Fe2MgBa2B2P4O18 (P1) / r²SCAN+U / E_form -2.7 eV/atom
AlFe2Sc6 (Immm) / r²SCAN / E_form -0.1 eV/atom
AlPtRhTi (I-4m2) / r²SCAN / E_form -1.1 eV/atom
Zr3La5N8 (R-3m) / r²SCAN / E_form -1.6 eV/atom
In7Ni5La (Imm2) / r²SCAN / E_form -0.2 eV/atom
Pa2GdO6 (Immm) / r²SCAN / E_form -3.9 eV/atom
ReCa2N3 (C2/c) / r²SCAN / E_form -0.9 eV/atom
Co3MgP2 (C2/m) / r²SCAN / E_form -0.5 eV/atom